Simulation summary

At the r²SCAN level, one helium atom introduced into the amorphous MoN structure (mean of the model structures) (remark: not checked against measurements; an unconverged hop may be higher; the chain of hops may not join up in DFT; a lower path may have been missed; a learned potential made the glass) shows a zero-point correction to the activation energy of permeation (from He gas) of 0.11 eV and a zero-point correction to the activation energy of diffusion of 0.02 eV.